Lu2Ni17 (P63/mmc): calculated and measured properties

### Net moment
| source | value | notes |
|---|---|---|
| r2SCAN | 0.474 μB/atom | calculated |
| expt. | 0.263 μB | saturation moment per atom, possible nickel contamination, not corrected |

### Density
| source | value | notes |
|---|---|---|
| r2SCAN | 9.8 g/cm³ | calculated |
| expt. | 9.591 g/cm³ | from lattice constants |